crystal	system	functional	remark	min. E_seg, E(most stable segregation site) − E(most stable site in bulk Mo) [eV]
P at the Σ17 [001] (530) STGB in Mo (bcc)	1.15 solute atoms/nm²	PBEsol	the same calculation in r2SCAN missed its lab check	-1.60